At the LAK on r²SCAN geometries level, a Zn atom (neighbours O at 1.92, 1.97 and 2.03 Å; nearest metal Ga at 2.87 Å; 3.82 Å from the defect) at an O vacancy holding one H (charge 0; as H on metal; the missing O was bonded to 1 Ga and 3 Zn; nearest metals Ga at 1.6 Å, Zn at 1.8 Å, Zn at 2.2 Å, Zn at 3.7 Å and Zn at 3.8 Å) in amorphous InGaZnO4 of low density (4.75 g/cm³) (remark: not checked against measurements; a learned potential made the glass; the isotropic part lacks core polarization; this form is never the stable one in HSE06) shows an A_iso(⁶⁷Zn) of 116 MHz, a ⁶⁷Zn hyperfine tensor eigenvalue closest to zero of 106 MHz, a ⁶⁷Zn hyperfine coupling Ayy (intermediate-magnitude principal value) of 110 MHz and a largest-magnitude principal value of the ⁶⁷Zn hyperfine tensor of 132 MHz.

At the r²SCAN level, a Zn atom (neighbours O at 1.94, 1.98, 2.17 and 2.26 Å; nearest metal Ga at 2.72 Å; 2.15 Å from the defect) at an O vacancy (charge +1; the missing O was bonded to 1 In, 1 Ga and 2 Zn; nearest metals Zn at 2.2 Å, Ga at 2.3 Å, In at 2.5 Å, Zn at 2.7 Å and Zn at 2.9 Å) in a-InGaZnO (In:Ga:Zn = 1:1:2) (remark: not checked against measurements; a learned potential made the glass; the isotropic part lacks core polarization; this form is never the stable one in HSE06) shows an A_iso(⁶⁷Zn) of 109 MHz, a ⁶⁷Zn hyperfine tensor eigenvalue closest to zero of 99.0 MHz, a ⁶⁷Zn hyperfine coupling Ayy (intermediate-magnitude principal value) of 107 MHz and a largest-magnitude principal value of the ⁶⁷Zn hyperfine tensor of 120 MHz.

According to HSE06 on r²SCAN geometries, a Zn atom (neighbours O at 1.91, 1.98 and 2.11 Å; nearest metal Ga at 3.05 Å; 2.01 Å from the defect) at an O vacancy (charge +1; the missing O was bonded to 1 Ga and 2 Zn; nearest metals Ga at 1.7 Å, Zn at 2.0 Å, Zn at 2.3 Å, Ga at 3.2 Å and Ga at 3.5 Å) in a-Ga-Zn-O (cation ratio Ga:Zn = 1:2) (remark: not checked against measurements; a learned potential made the glass; the isotropic part lacks core polarization; this form is never the stable one in HSE06) has an A_iso(⁶⁷Zn) of 125 MHz, a ⁶⁷Zn hyperfine tensor eigenvalue closest to zero of 118 MHz, a ⁶⁷Zn hyperfine coupling Ayy (intermediate-magnitude principal value) of 120 MHz and a largest-magnitude principal value of the ⁶⁷Zn hyperfine tensor of 137 MHz.

According to LAK on r²SCAN geometries, a Zn atom (neighbours O at 1.95, 1.95, 2.03 and 2.06 Å; nearest metal Ga at 2.72 Å; 4.51 Å from the defect) at interstitial H (charge 0; as H on metal; nearest metals Zn at 1.7 Å, Zn at 1.8 Å, Zn at 3.0 Å, Zn at 3.2 Å and Zn at 3.3 Å) in a-Ga-Zn-O (cation ratio Ga:Zn = 1:5) (remark: a learned potential made the glass; the isotropic part lacks core polarization; this form is never the stable one in HSE06) has an A_iso(⁶⁷Zn) of -4.9 MHz, a ⁶⁷Zn hyperfine tensor eigenvalue closest to zero of -4.0 MHz, a ⁶⁷Zn hyperfine coupling Ayy (intermediate-magnitude principal value) of -5.0 MHz and a largest-magnitude principal value of the ⁶⁷Zn hyperfine tensor of -5.6 MHz.

According to r²SCAN, a Zn atom (neighbours O at 1.89, 1.95 and 2.00 Å; H at 1.67 Å; nearest metal Zn at 3.01 Å; 1.67 Å from the defect) at an O vacancy holding one H (charge 0; as H on metal; the missing O was bonded to 1 In, 2 Ga and 1 Zn; nearest metals Ga at 1.7 Å, Ga at 1.9 Å, Zn at 1.9 Å, In at 2.6 Å and Ga at 3.2 Å) in amorphous In-Ga-Zn oxide (In:Ga:Zn = 1:3:6) (remark: not checked against measurements; a learned potential made the glass; the isotropic part lacks core polarization; this form is never the stable one in HSE06) has an A_iso(⁶⁷Zn) of 37.3 MHz, a ⁶⁷Zn hyperfine tensor eigenvalue closest to zero of 31.6 MHz, a ⁶⁷Zn hyperfine coupling Ayy (intermediate-magnitude principal value) of 35.5 MHz and a largest-magnitude principal value of the ⁶⁷Zn hyperfine tensor of 44.7 MHz.

According to HSE06 on r²SCAN geometries, a Zn atom (neighbours O at 1.98, 1.99, 2.02 and 2.09 Å; nearest metal Ga at 2.98 Å; 4.38 Å from the defect) at an O vacancy (charge +1; the missing O was bonded to 4 Zn; nearest metals Zn at 1.9 Å, Zn at 1.9 Å, Zn at 2.1 Å, Zn at 2.8 Å and Ga at 3.3 Å) in a-Ga-Zn-O (cation ratio Ga:Zn = 1:1) (remark: not checked against measurements; a learned potential made the glass; the isotropic part lacks core polarization; this form is never the stable one in HSE06) has an A_iso(⁶⁷Zn) of 13.1 MHz, a ⁶⁷Zn hyperfine tensor eigenvalue closest to zero of 12.5 MHz, a ⁶⁷Zn hyperfine coupling Ayy (intermediate-magnitude principal value) of 12.9 MHz and a largest-magnitude principal value of the ⁶⁷Zn hyperfine tensor of 13.8 MHz.

At the r²SCAN level, a Zn atom (neighbours O at 1.87, 1.92 and 2.00 Å; nearest metal In at 2.81 Å; 2.88 Å from the defect) at an O vacancy holding one H (charge 0; as H on metal; the missing O was bonded to 2 In and 1 Zn; nearest metals In at 2.3 Å, Zn at 2.5 Å, Zn at 2.6 Å, In at 2.7 Å and In at 2.8 Å) in a-In-Zn-O (cation ratio In:Zn = 1:5) (remark: not checked against measurements; a learned potential made the glass; the structure isn't a minimum in HSE06; the isotropic part lacks core polarization; this form is never the stable one in HSE06) shows an A_iso(⁶⁷Zn) of 135 MHz, a ⁶⁷Zn hyperfine tensor eigenvalue closest to zero of 121 MHz, a ⁶⁷Zn hyperfine coupling Ayy (intermediate-magnitude principal value) of 127 MHz and a largest-magnitude principal value of the ⁶⁷Zn hyperfine tensor of 156 MHz.

According to r²SCAN, a Zn atom (neighbours O at 1.93, 1.93 and 2.04 Å; nearest metal Zn at 2.95 Å; 1.99 Å from the defect) at an O vacancy (charge +1; the missing O was bonded to 2 In and 2 Zn; nearest metals In at 1.7 Å, Zn at 2.0 Å, Zn at 2.3 Å, Ga at 3.0 Å and In at 3.1 Å) in a-InGaZnO (In:Ga:Zn = 1:1:4) (remark: not checked against measurements; a learned potential made the glass; the isotropic part lacks core polarization; this form is never the stable one in HSE06) has an A_iso(⁶⁷Zn) of 66.7 MHz, a ⁶⁷Zn hyperfine tensor eigenvalue closest to zero of 60.5 MHz, a ⁶⁷Zn hyperfine coupling Ayy (intermediate-magnitude principal value) of 61.7 MHz and a largest-magnitude principal value of the ⁶⁷Zn hyperfine tensor of 77.9 MHz.

According to HSE06 on r²SCAN geometries, a Zn atom (neighbours O at 1.97, 1.99 and 1.99 Å; H at 1.86 Å; nearest metal Ga at 2.57 Å; 1.86 Å from the defect) at an O vacancy holding one H (charge 0; as H on metal; the missing O was bonded to 2 In and 2 Zn; nearest metals Zn at 1.9 Å, In at 2.1 Å, In at 2.3 Å, Zn at 2.4 Å and Ga at 2.7 Å) in a-InGaZnO (In:Ga:Zn = 2:1:2) (remark: not checked against measurements; a learned potential made the glass; it may ionize in a larger cell; the isotropic part lacks core polarization; this form is never the stable one in HSE06) has an A_iso(⁶⁷Zn) of 33.0 MHz, a ⁶⁷Zn hyperfine tensor eigenvalue closest to zero of 22.3 MHz, a ⁶⁷Zn hyperfine coupling Ayy (intermediate-magnitude principal value) of 28.8 MHz and a largest-magnitude principal value of the ⁶⁷Zn hyperfine tensor of 47.8 MHz.

According to HSE06 on r²SCAN geometries, a Zn atom (neighbours O at 1.88, 1.93 and 1.93 Å; nearest metal Ga at 3.09 Å; 2.0 Å from the defect) at an O vacancy (charge +1; the missing O was bonded to 1 In, 1 Ga and 1 Zn; nearest metals Ga at 2.0 Å, Zn at 2.0 Å, In at 2.9 Å, Ga at 3.1 Å and Ga at 3.2 Å) in a-InGaZnO (In:Ga:Zn = 1:2:1) (remark: not checked against measurements; a learned potential made the glass; the isotropic part lacks core polarization; this form is never the stable one in HSE06) has an A_iso(⁶⁷Zn) of 103 MHz, a ⁶⁷Zn hyperfine tensor eigenvalue closest to zero of 96.0 MHz, a ⁶⁷Zn hyperfine coupling Ayy (intermediate-magnitude principal value) of 97.0 MHz and a largest-magnitude principal value of the ⁶⁷Zn hyperfine tensor of 117 MHz.

According to LAK on r²SCAN geometries, a Zn atom (neighbours O at 1.96, 2.02 and 2.04 Å; nearest metal Zn at 2.78 Å; 1.72 Å from the defect) with the most spin in its sphere at an O vacancy (charge +1; the missing O was bonded to 1 In and 2 Zn; nearest metals Zn at 1.7 Å, Zn at 1.9 Å, In at 2.4 Å, In at 3.4 Å and Zn at 3.6 Å) in a-In-Zn-O (cation ratio In:Zn = 1:1) (remark: not checked against measurements; a learned potential made the glass; it may ionize in a larger cell; the isotropic part lacks core polarization; this form is never the stable one in HSE06) has an A_iso(⁶⁷Zn) of 381 MHz, a ⁶⁷Zn hyperfine tensor eigenvalue closest to zero of 370 MHz, a ⁶⁷Zn hyperfine coupling Ayy (intermediate-magnitude principal value) of 370 MHz and a largest-magnitude principal value of the ⁶⁷Zn hyperfine tensor of 403 MHz.

At the LAK on r²SCAN geometries level, a Zn atom (neighbours O at 1.93, 1.96, 1.96 and 2.00 Å; H at 1.71 Å; nearest metal Ga at 2.88 Å; 1.71 Å from the defect) at interstitial H (charge 0; as H on metal; nearest metals Zn at 1.7 Å, Ga at 1.9 Å, Ga at 2.6 Å, Zn at 2.8 Å and Ga at 3.4 Å) in a-Ga-Zn-O (cation ratio Ga:Zn = 2:1) (remark: a learned potential made the glass; the structure isn't a minimum in HSE06; the isotropic part lacks core polarization; this form is never the stable one in HSE06) shows an A_iso(⁶⁷Zn) of -46.3 MHz, a ⁶⁷Zn hyperfine tensor eigenvalue closest to zero of -24.1 MHz, a ⁶⁷Zn hyperfine coupling Ayy (intermediate-magnitude principal value) of -48.3 MHz and a largest-magnitude principal value of the ⁶⁷Zn hyperfine tensor of -66.5 MHz.

According to HSE06 on r²SCAN geometries, a Zn atom (neighbours O at 1.97, 1.99, 2.00 and 2.01 Å; nearest metal Zn at 2.64 Å; 4.08 Å from the defect) at an O vacancy (charge +1; the missing O was bonded to 1 In and 3 Zn; nearest metals In at 1.6 Å, Zn at 2.0 Å, Zn at 2.2 Å, Zn at 2.6 Å and Zn at 3.0 Å) in amorphous In-Ga-Zn oxide (In:Ga:Zn = 5:1:6) (remark: not checked against measurements; a learned potential made the glass; the isotropic part lacks core polarization; this form is never the stable one in HSE06) has an A_iso(⁶⁷Zn) of 9.2 MHz, a ⁶⁷Zn hyperfine tensor eigenvalue closest to zero of 8.4 MHz, a ⁶⁷Zn hyperfine coupling Ayy (intermediate-magnitude principal value) of 8.7 MHz and a largest-magnitude principal value of the ⁶⁷Zn hyperfine tensor of 10.4 MHz.

According to HSE06 on r²SCAN geometries, a Zn atom (neighbours O at 1.94, 2.01 and 2.14 Å; nearest metal Ga at 2.87 Å; 2.02 Å from the defect) with the most spin in its sphere at an O vacancy (charge +1; the missing O was bonded to 2 In and 2 Zn; nearest metals Zn at 2.0 Å, Zn at 2.0 Å, In at 2.5 Å, In at 2.7 Å and Zn at 2.8 Å) in a-InGaZnO (In:Ga:Zn = 5:1:3) (remark: not checked against measurements; a learned potential made the glass; it may ionize in a larger cell; the isotropic part lacks core polarization; this form is never the stable one in HSE06) has an A_iso(⁶⁷Zn) of 365 MHz, a ⁶⁷Zn hyperfine tensor eigenvalue closest to zero of 356 MHz, a ⁶⁷Zn hyperfine coupling Ayy (intermediate-magnitude principal value) of 357 MHz and a largest-magnitude principal value of the ⁶⁷Zn hyperfine tensor of 381 MHz.